orthorhombic AcPtSn$_{2}$ (space group Cmcm) | r2SCAN | Ac 6d PDOS at E$_{F}$ (states/eV/Ac atom) 0.46 | Ac 5f PDOS at E$_{F}$ (states/eV/Ac atom) 0.088 | Pt 5d PDOS at E$_{F}$ (states/eV/Pt atom) 0.24 | Sn 5s PDOS at E$_{F}$ (states/eV/Sn atom) 0.058 | Sn 5p PDOS at E$_{F}$ (states/eV/Sn atom) 0.26
monoclinic CuScSnSe$_{3}$ (space group P2$_{1}$/m) | r2SCAN | convex hull distance ΔE$_{hull}$ 37 meV/atom | cohesive energy 4.11 eV atom⁻¹ | ρ 5.68 g/cm3 | formation energy per atom including spin-orbit coupling -0.982 eV atom⁻¹
monoclinic Ca$_{2}$Hf$_{3}$S$_{8}$ (space group C2/m) | HSE06 | theoretical VBM–CBM gap 2.45 eV
tetragonal Mn$_{2}$Pd$_{6}$B (space group P4/mmm) | r2SCAN | first-neighbor distance r(Pd–B) 2.01 angstrom | first-neighbor distance r(Mn–Pd) 2.73 angstrom
tetragonal YNbPt$_{6}$ (space group P4/mmm) | r2SCAN | average net Bader charge per Y atom 1.81 e | average net Bader charge per Nb atom 1.75 e | average net Bader charge per Pt atom -0.59 e
monoclinic Ba$_{3}$Ge$_{2}$P$_{4}$ (space group C2/c) | r2SCAN+rVV10 | band-gap shift per unit pressure -38.1 meV/GPa | theoretical bandgap volume deformation potential α$_{V}$ 1.71 eV | theoretical rate of change of the minimum vertical gap with the natural logarithm of volume 2.50 eV | bulk modulus 45.0 GPa
tetragonal ordered La$_{3}$Mg$_{0.5}$Zn$_{0.5}$ (space group I4/mmm) | r2SCAN | formation energy per atom -0.11 eV atom⁻¹
rhombohedral FrPbF$_{3}$ (space group R3c) | r2SCAN | Pb 6s electron count per atom (filled states) 1.9 | occupied Pb 6s band centre relative to the VBM -5.47 eV | Pb 6p electron count per atom (filled states) 0.7 | occupied Pb 6p band centre relative to the VBM -4.26 eV | F 2p electron count per atom (filled states) 5.7 | occupied F 2p band centre relative to the VBM -3.40 eV
monoclinic La$_{8}$Cu$_{2}$Zn (space group C2/m) | r2SCAN | reflectance at 450 nm 66 % | reflectance at 550 nm 68 % | reflectance at 633 nm 68 % | reflectance at 650 nm 68 %
hexagonal Ta$_{4}$SnB$_{3}$ (space group P6$_{3}$/mmc) | r2SCAN | volume 14.1 A^3/atom
AlBi2Li3 (space group No. 72) | r2SCAN | density of states effective mass for electrons 0.36 m₀ | conduction band effective density of states N$_{c}$ at 300 K 5.5e+18 per cm³ | energy difference between the first and second conduction bands 0.76 eV | effective mass of holes 0.30 m₀ | effective hole mass for density of states calculations 0.38 m₀ | effective valence band density of states (300 K) 6e+18 per cm³
monoclinic KNpO$_{4}$ (space group P2$_{1}$/c) | r2SCAN | K 3p electron count per atom (filled states) 6.0 | occupied K 3p band centre relative to the VBM -11.45 eV | Np 6d electron count per atom (filled states) 1.7 | occupied Np 6d band centre relative to the VBM -3.29 eV | Np 5f electron count per atom (filled states) 3.6 | occupied Np 5f band centre relative to the VBM -1.93 eV